First-principles data

gaseous Cr(CO)4(N2) (name: tetracarbonyl(dinitrogen)chromium) was studied in ωB97X-D3(BJ), where its maximum C-Cr-N angle equals 173 degrees.

Within DFT-r2SCAN, interstitial B at the coincidence interface of C54 TiSi2(001) with N-terminated wurtzite AlN(000-1) (most stable solute position, coverage one atom per 0.79 nm², 4:9 matching of surface cells, rotation 0.1°, AlN strain 2.5% and 1.9%, lattice setting a ≤ b ≤ c) (remark: an idealized interface, with no sites tried inside the AlN) is found to have a nearest Si neighbour distance from the B solute of 2.02 angstrom, a nearest Ti neighbour distance from the B solute of 2.66 angstrom, a q_Bader of the B solute of -2.04 e and a V_Vor(B solute) of 12.0 Å^3.

TiO2:W (anatase, 2 W in place of Ti plus 1 vacant Ti site per 16 f.u.) (minimum-energy configuration among those examined, symmetry C2, at zero applied stress) was studied in r2SCAN+rVV10 (remark: not checked against measurements), where its smallest of the lattice parameters a, b and c equals 3.798 angstrom, its intermediate unit-cell length equals 3.798 angstrom, its largest unit cell length equals 9.426 angstrom, its V per formula unit equals 33.99 Å^3 and its largest atomic shift from an ideal position equals 0.35 angstrom.

An isolated 1.21 nm thick (110) slab of Rh [Fm-3m] (9 layers of atoms, upper face decorated with ordered hydrogen adatoms at an areal density of 9.8 nm⁻²) was studied in DFT-r2SCAN (remark: magnetic here, unlike the bulk, perhaps spuriously; functionals differ widely on its moments), where its Fermi-level DOS normalized per conductor atom equals 1.29 states/(eV atom).

oxygen vacancy with incorporated chlorine near the interface between amorphous La2O3 and the amorphous SiO2 beneath it (z = 0.5 Å into amorphous La2O3, with z = 0 at interface 1) was studied in DFT-HSE06 (remark: one site in one model; its depth differs with its charge), where its total spin magnetisation in charge state -1 equals 0.00 Bohr magnetons, its nearest-neighbour distance of the Cl atom (Cl–La), q = -1 equals 2.909 angstrom and its Q(Cl) from IAO analysis, charge state -1 equals -0.33 e.

A Zn atom (neighbours O at 1.94, 1.98 and 2.16 Å; H at 1.60 Å; nearest metal Zn at 2.86 Å; 1.6 Å from the defect) at an O vacancy with one H 2.8 Å away (charge -1; as H on metal; the missing O was bonded to 2 Ga and 2 Zn; the metals nearest to the vacant site are Ga at 1.5 Å, Ga at 1.6 Å, Zn at 2.5 Å, Zn at 2.8 Å and Ga at 3.6 Å) in amorphous InGaZnO4 of low density (5.24 g/cm³) was studied in HSE06 on r2SCAN geometries (remark: such values missed their lab check; a learned potential made the glass; metals trap two of the electrons, and in HSE06 such forms are almost never as stable as charge +1), where its electric quadrupole interaction constant C_Q(⁶⁷Zn) equals 27.8 MHz and its ηQ equals 0.75.

Fluorine atoms randomly occupying nickel lattice sites in NiAl [Pm-3m] (2.8 defects per 100 lattice sites, i.e. 6% of the Ni sublattice, static lattice, directionally averaged) was studied in r2SCAN + Kubo-Greenwood on PBEsol geometries (remark: many defects may have changed form on relaxing), where its residual (zero-temperature) resistivity equals 30.8 micro-ohm cm and its residual resistivity per unit defect concentration equals 11 μΩ cm per % of sites.

Within TASK, the oxygen vacancy with added hydrogen near the interface between SiO2 and (001) silicon (z = 5.3 Å into amorphous SiO2, with z = 0 at interface 1) (remark: one site in one model; one charge is only metastable; the same calculation in HSE06 missed its lab check) is found to have an E(0/-1) − EV, with EV of Si of 1.26 eV.